HfS2 (P-3m1) with Br on 1.04% of the S sites (3.1×10²⁰ cm⁻³), bulk layered crystal, periodic array of neutral dopants, at the undoped r2SCAN+rVV10 lattice, no spin-orbit coupling
functional: r²SCAN on r²SCAN+rVV10 geometries
remark: not checked against measurements
shift of the lowest split CBM level upon doping: -0.058 eV
spectral weight of the lowest level of the split conduction band edge: 24 %
shift with doping of the next-to-lowest level of the split conduction band minimum (CBM): -0.014 eV
spectral weight carried by the second-lowest level arising from the conduction-band-edge splitting: 59 %
change in energy on doping of the third-lowest component of the split conduction band edge: 0.096 eV
spectral weight of the third-lowest level into which the conduction band edge splits: 16 %

MoSe2 (2H polytype, P63/mmc) containing 6.7×10²⁰ Zr atoms per cm³ on 4.17% of its Mo lattice sites, bulk layered crystal, periodic array of neutral dopants, at the undoped r2SCAN+rVV10 lattice, no spin-orbit coupling
functional: TASK on r²SCAN+rVV10 geometries
remark: not checked against measurements; its carriers are neither clearly free nor bound
shift of the lowest split CBM level upon doping: -0.025 eV
spectral weight of the lowest level of the split conduction band edge: 33 %
shift with doping of the next-to-lowest level of the split conduction band minimum (CBM): 0.066 eV
spectral weight carried by the second-lowest level arising from the conduction-band-edge splitting: 60 %

BP (F-43m) with O on 6.25% of the P sites (2.7×10²¹ cm⁻³), periodic array of neutral dopants, at the undoped r2SCAN lattice, site symmetry 3m, no spin-orbit coupling
functional: TASK on r²SCAN geometries
remark: not checked against measurements
ΔE on doping of the lowest split CBM level (minority spin): -0.076 eV
spectral weight, lowest split CBM level (minority spin): 67 %
energy shift on doping of the second-lowest component of the split conduction band minimum in the minority-spin channel: 0.659 eV
minority-spin spectral weight carried by the second-lowest level arising from the splitting of the conduction band minimum (CBM): 26 %

SiGe (space group F-43m) doped with 7.3×10²⁰ cm⁻³ V occupying 3.12% of the Si sublattice, ordered alloy, periodic array of neutral dopants, at the undoped r2SCAN lattice, no spin-orbit coupling
functional: HSE06 on r²SCAN geometries
remark: not checked against measurements
dopant-induced energy shift of the lowest level arising from conduction-band-edge splitting in the majority-spin channel: 0.023 eV
spectral weight of the lowest majority-spin level of the split conduction band minimum: 81 %
shift ΔE of the second-lowest CBM-derived majority-spin level upon doping: 0.531 eV
majority-spin spectral weight of the second-lowest split conduction-band-edge level: 9 %

carbon-doped GaSb (F-43m) with a dopant concentration of 2.7×10²⁰ atoms/cm³ (1.56% of the antimony replaced), periodic array of neutral dopants, at the undoped r2SCAN+rVV10 lattice, no spin-orbit coupling
functional: TASK on r²SCAN geometries
remark: not checked against measurements
shift of the lowest split CBM level upon doping: -0.320 eV
spectral weight of the lowest level of the split conduction band edge: 52 %
shift with doping of the next-to-lowest level of the split conduction band minimum (CBM): 0.145 eV
spectral weight carried by the second-lowest level arising from the conduction-band-edge splitting: 40 %

F-43m BAs with [Te_As] = 1.1×10²¹ cm⁻³ (3.12% of As sites), periodic array of neutral dopants, at the undoped r2SCAN lattice, no spin-orbit coupling
functional: TASK on r²SCAN geometries
remark: not checked against measurements
shift of the lowest split CBM level upon doping: -0.125 eV
spectral weight of the lowest level of the split conduction band edge: 76 %
shift with doping of the next-to-lowest level of the split conduction band minimum (CBM): -0.050 eV
spectral weight carried by the second-lowest level arising from the conduction-band-edge splitting: 23 %